DFT results

GeBi₂Se₂Te₂ in I-4m2 by SevenNet-l3i5 (machine-learned potential) → lowest q = 0 optical phonon frequency ν_opt (minus sign if imaginary) -102.4 cm⁻¹
zirconium(IV) telluride in P-3m1, +1% biaxial strain in the (0001) plane by PBE+D3(BJ) → lowest q = 0 optical phonon frequency ν_opt (minus sign if imaginary) 101.5 cm⁻¹
ordered BaZr₀.₅Ti₀.₅O₃ in P4mm, -3% biaxial strain in the (110) plane by PBEsol → lowest q = 0 optical phonon frequency ν_opt (minus sign if imaginary) -78.11 cm⁻¹
Zr3Co3Ge2Si in P-6 by MACE-MPA-0 (machine-learned potential) → lowest q = 0 optical phonon frequency ν_opt (minus sign if imaginary) 95.33 cm⁻¹
ordered Ga₀.₅Al₀.₅Bi in P-4m2, -1% uniaxial strain along [001] by LDA → lowest q = 0 optical phonon frequency ν_opt (minus sign if imaginary) 34.90 cm⁻¹
EuSiN2 in P3m1 by SevenNet-l3i5 (machine-learned potential) → lowest q = 0 optical phonon frequency ν_opt (minus sign if imaginary) 109.4 cm⁻¹
rhombohedral dibismuth triselenide, at 1.5 GPa by PBE+D3 → lowest q = 0 optical phonon frequency ν_opt (minus sign if imaginary) 48.01 cm⁻¹
GeSi2 in Imm2, at 2 GPa by GFN1-xTB (tight binding) → lowest q = 0 optical phonon frequency ν_opt (minus sign if imaginary) 82.59 cm⁻¹
rubidium silicofluoride in Fm-3m, +0.5% uniaxial strain along [111] by PBEsol → lowest q = 0 optical phonon frequency ν_opt (minus sign if imaginary) 65.99 cm⁻¹, ⟨ε_∞⟩ 1.947, direction-averaged n(0) 1.395, extraordinary minus ordinary refractive index 0.000; vs measured: unstrained Rb2SiF6 (Fm-3m): refractive index 1.3534 (at 589 nm)
SnZnO₂ (tin zinc oxide) in P3m1 by PBE → lowest q = 0 optical phonon frequency ν_opt (minus sign if imaginary) 53.23 cm⁻¹
anatase TiO2 in I41/amd by PBEsol → lowest q = 0 optical phonon frequency ν_opt (minus sign if imaginary) 140.1 cm⁻¹, ⟨ε_∞⟩ 6.716, direction-averaged n(0) 2.591, extraordinary minus ordinary refractive index -0.113; vs measured: electronic permittivity 6.25 (anatase, single crystal, from square of refractive index), refractive index 2.56 (anatase, single crystal, at 589 nm, natural mineral), size of the birefringence 0.07 (anatase, single crystal, at 589 nm)
Rb₂Mg₂SbBi in P4mm, -2% uniaxial strain along [001] by PET-MAD-S 1.6 (machine-learned potential) → lowest q = 0 optical phonon frequency ν_opt (minus sign if imaginary) 60.47 cm⁻¹